Within r2SCAN+D3(BJ), Te2AsPS in C2/m (remark: doubtful: the cell and its end members may not have kept one structure) is found to have an energy of mixing from Te2As2S and Te2P2S in the R-3m structure of 8.427 meV/atom.